Calculated properties

At the r2SCAN level, BeAlRhSe4 (Imma, #74) shows a shear modulus of 52 GPa and a Young's modulus of 130 GPa.
At the r2SCAN+rVV10 level, TlAgBi2SnSe2S3 (P3m1, #156) shows an energy of formation of -0.40 eV/atom.
At the r2SCAN level, the (1 0 0) surface plane of TlPb2InSe4 (Cmmm, #65) shows a surface energy of 0.23 J/m2.
At the r2SCAN level, Zr2InN (P63/mmc, #194) shows a bulk modulus of 143 GPa.